Simulation summary

Within r2SCAN meta-GGA, L12 LaPb3 [Pm-3m] is found to have a phonon energy below which half of the resistivity at 77 K lies of 6.5 meV.